Calculated properties

Within GFN1-xTB (tight binding), SiGe2 (space group C2221) is found to have an isotropic shear modulus μ (Hill approximation) of 38.73 GPa, a polycrystalline Young's modulus (Hill) of 95.58 GPa, a polycrystalline Poisson's ratio ν (Hill average) of 0.234, an empirical Vickers hardness estimate of 5.848 GPa, a longitudinal sound speed in the polycrystalline material of 5.015 km/s and a vt (polycrystal) of 2.955 km/s.
Within PBEsol, the (110) surface plane of TiNbMo₂ (space group Fm3̄m) (thickness t = 6.7 Å) is found to have a surface energy per unit area of 2.64 J/m².